First-principles data

Compound & Space group & Case & Theory & Remark & Result \\
\hline
OCl2 & I41/amd & at 2 GPa & EV93 & - & calculated smallest direct gap 1.560 eV \\
Ba3Be3As2PH3 & R3 & +0.8% biaxial strain in the (10-10) plane & hybrid DFT (HSE06) & - & calculated smallest direct gap 2.658 eV; energy relative to the unstrained cell 0.853 meV/atom; mean in-plane stress, positive in tension 1.030 GPa \\
GaIn3AlN5 & R3m & - & r²SCAN-L & - & calculated smallest direct gap 0.209 eV \\
SiBr4 & C2/c & - & mBEEF & - & calculated smallest direct gap 5.074 eV \\
AgPS & Pnma & - & hybrid DFT (HSE06) & - & calculated smallest direct gap 1.034 eV \\
Pb2ZnO2Cl2 & C2/m & (001) plane strained biaxially by +1.5% & hybrid DFT (HSE06) & - & calculated smallest direct gap 3.574 eV \\
Al3N2As & I-4m2 & +0.75% biaxial strain in the (001) plane & DFT (r2SCAN) & doubtful: the gap is so narrow that the bands may be crossed or inverted & calculated smallest direct gap 0.561 eV \\
ordered LaAl0.5Ga0.5O3 & R-3 & - & GW (G0W0 from PBE) & - & calculated smallest direct gap 6.560 eV; median energy of the optical transitions 11.30 eV \\